Simulation summary

r²SCAN+rVV10 gives an unsupported (001) nanosheet comprising 4 cationic layers of m-HfO₂ (P21/c) (F substituted for O at 2 F per O, 2 O replaced per 26 Å² on each face) (remark: not checked against measurements) an effective co-ordination number of cation layer 1, counting inwards from each face and averaging the two of 6.5 and an effective co-ordination number of cation layer 2, counting inwards from each face and averaging the two of 6.8.
r²SCAN+rVV10 gives a vacuum-separated Hf₀.₅Zr₀.₅O₂ (112) slab containing 4 cation planes and constructed from the tetragonal structure (space group P42/nmc) (indices defined for lattice constants 3.6, 3.6, 5.2 Å, hafnium and zirconium occupying alternate planes, nothing adsorbed) (remark: not checked against measurements; the film left that phase as it relaxed, and what it became depends on the search) an effective co-ordination number of cation layer 1, counting inwards from each face and averaging the two of 5.5 and an effective co-ordination number of cation layer 2, counting inwards from each face and averaging the two of 6.4.
r²SCAN+rVV10 predicts that a freestanding (101)-oriented ZrO₂ thin film 8 cation layers thick, cut from the ferroelectric orthorhombic Pca2_1 phase (polar axis: c, adsorbed HCl: 3 per face, cell area: 37 Å²) (remark: not checked against measurements; it may have no barrier to the lower form; only metastable) has an effective coordination number in cation layer 1, counted from the positively polarized surface of 6.2, an effective coordination number in cation layer 2, counted from the positively polarized surface of 6.5, an effective coordination number in cation layer 3, counted from the positively polarized surface of 6.3, an effective coordination number in cation layer 4, counted from the positively polarized surface of 6.4, an effective coordination number in cation layer 5, counted from the positively polarized surface of 6.6 and an effective coordination number in cation layer 6, counted from the positively polarized surface of 6.2.